DFT results

wurtzite GaN, defect pair of an iron substitutional on gallium and hydrogen in an interstitial position, charge +1, spin 5/2, about C3v symmetry, nucleus: Ga with 4 N at 1.94 to 1.95 Å, 3.32 Å from the atom with the most spin, mean of 6 alike by PBEsol on HSE06 geometries => ⁶⁹Ga quadrupolar coupling constant CQ 4.41 MHz, spin density integrated over the atom's Voronoi cell 0.016 electrons